Crystal; Case; Theory; Remark; Result
near-interface V_O at Si(001)/SiO2, interface model 3; 0.1 Å into the amorphous SiO2 from interface 1, total charge 0, reaction: Si-Si + NH3 → Si-NH2 + H-Si; r2SCAN; "one path at one site in one model; the bonds that change differ from those named; not checked against measurements"; "forward barrier 1.65 eV; reverse barrier 2.01 eV; reaction energy (final less initial state) -0.36 eV"
a Si dangling bond (backed by two Si and one Ge) near the interface of SiO2 on Si0.75Ge0.25(110) strained to Si; 0.8 Å into the Si0.75Ge0.25 from interface 2, total charge 0, reaction: Si• + HF → Si-F + H; HSE06; "one path at one site in one model; the released atom ends up bonded, not free; not checked against measurements"; "forward barrier 1.41 eV; reverse barrier 1.24 eV; reaction energy (final less initial state) 0.16 eV"
near-interfacial V_O in a stack of nitrided SiO2 on the polar basal planes of 4H-SiC; 0.6 Å into the amorphous SiO2 from interface 2, the C face, (000-1), of 4H-SiC against nitrided SiO2, total charge +1, reaction: among the atoms of Si-H-C, a step that breaks C-H and forms C-Si and O-H; HISS; "one path at one site in one model; a more direct path may be much lower; not checked against measurements"; forward barrier 1.60 eV
As dangling bond with one As, one Ga and one In back-bond near the Al2O3/As-terminated In0.5Ga0.5As(001) interface; 1.3 Å into the In0.5Ga0.5As from interface 1, the upper As-terminated (001) face of In0.5Ga0.5As against Al2O3, total charge 0, reaction: among the atoms of As• + HCl, a step that breaks Al-O and Cl-H and forms As-H, Al-Cl, O-Al, O-Al, Al-O and Al-Cl; HSE06; "one path at one site in one model; a more direct path may be much lower; may include a change elsewhere in the stack; not checked against measurements"; forward barrier 0.06 eV